Q: What does DD-PBE0 on HSE06 geometries give for a N substitutional neighboring a Si substitutional in diamond-cubic germanium in Fd-3m (at the measured lattice, charge 0, spin 1/2, about Cs symmetry, nucleus: Ge with 4 Ge at 2.45 Å, 4.0 Å from the atom with the most spin) (remark: the isotropic part lacks core polarization)?
A: The isotropic ⁷³Ge hyperfine constant is -14.8 MHz and the anisotropic ⁷³Ge hyperfine coupling constant b (A∥ = a + 2b) is -1.94 MHz.